First-principles data

Calculations on Rh-site Ir in monoclinic Au2Ge4Rh2Sr3 [C2/m] (1 of 6 replaced) with r2SCAN yield a near-Fermi-level density of states (DOS, window half-width ≈ 0.4 eV) of 0.422 states/eV per atom.

With r2SCAN, we obtain for triclinic Ag10CuPd7 [P-1] (two dopants in close proximity) a near-Fermi-level density of states (DOS, window half-width ≈ 0.4 eV) of 0.326 states/eV per atom and an energy of the pair relative to the two isolated defects of 0.069 eV.